Simulation summary

FrCoVF6 (space group C2/m) by r2SCAN+U shifted to the HSE06 gap -> optical absorption edge at 1 μm⁻¹ (direct transitions only) 4.21 eV, computed absorption onset energy minus bandgap 0.78 eV, optical absorption edge at 10 μm⁻¹ (direct transitions only) 6.95 eV, linear absorption coefficient (direct transitions, 589 nm) 0.00 per μm, photovoltaic efficiency limit of a 0.5 μm film from direct optical transitions 0.3 %
Bi2Ti2O7 (bismuth pyrotitanate) (space group C2/m, No. 12) by r2SCAN shifted to the HSE06 gap -> optical absorption edge at 1 μm⁻¹ (direct transitions only) 4.21 eV, computed absorption onset energy minus bandgap 0.35 eV, optical absorption edge at 10 μm⁻¹ (direct transitions only) 4.34 eV, linear absorption coefficient (direct transitions, 589 nm) 0.00 per μm, photovoltaic efficiency limit of a 0.5 μm film from direct optical transitions 0.0 %